LAK on r²SCAN geometries predicts that a Zn atom (bonded to 4 O at 1.94 to 2.03 Å) in In-Ga-Zn oxide (amorphous, 1:1:2 metal atomic ratio) (defect-free, melt-quenched sample 7) (remark: such values missed their lab check; a learned potential made the glass) has a ⁶⁷Zn NMR quadrupolar coupling parameter C_Q of 10.1 MHz. LAK on r²SCAN geometries gives a Zn atom (bonded to 4 O; 3.50 Å from the defect) at an O vacancy holding one H (charge -1; as H on metal; the missing O was bonded to 1 In and 2 Ga; nearest metals In at 1.8 Å, Ga at 1.8 Å, Ga at 2.4 Å, Ga at 3.2 Å and Ga at 3.3 Å) in In-Ga-Zn oxide (amorphous, 1:4:1 metal atomic ratio) (remark: such values missed their lab check; a learned potential made the glass; metals trap two of the electrons, and in HSE06 such forms are almost never as stable as charge +1) a ⁶⁷Zn NMR quadrupolar coupling parameter C_Q of 22.7 MHz.